formula, space group, system, method, remark, net spin moment of the cell [μB], largest spin moment on one atom [μB]
AlFeLa2O6, "C2/m, #12", "N replacing O (5-fold site), 4.17% N-doped", PBEsol+U, -, 19, 4.281
Cs2MnF5, P4/mmm, "Cd substituting for Mn, 1 in 4", PBEsol+U, not the ground state, 11, 3.414